First-principles data

Crystal; Symmetry; Functional; Result
C3H5N5O; P21/c; r2SCAN with spin–orbit coupling; "spin splitting of the valence band 0.00 meV; valence-band linear Rashba/Dresselhaus spin-splitting coefficient 0.00 eV Å; conduction-electron spin splitting 0.00 meV; conduction band spin splitting parameter αc 0.00 eV Å"
Li3RbTe2; C2/m; r2SCAN with spin–orbit coupling; "spin splitting of the valence band 0.00 meV; valence-band linear Rashba/Dresselhaus spin-splitting coefficient 0.00 eV Å; conduction-electron spin splitting 0.00 meV; conduction band spin splitting parameter αc 0.00 eV Å"
IrPSe; Pbca; r2SCAN with spin–orbit coupling; "spin splitting of the valence band 0.00 meV; valence-band linear Rashba/Dresselhaus spin-splitting coefficient 0.00 eV Å; conduction-electron spin splitting 0.00 meV; conduction band spin splitting parameter αc 0.00 eV Å"
CaTiSb(PO4)3; R3c; r2SCAN with spin–orbit coupling; "spin splitting of the valence band 5 meV; conduction-electron spin splitting 0.00 meV"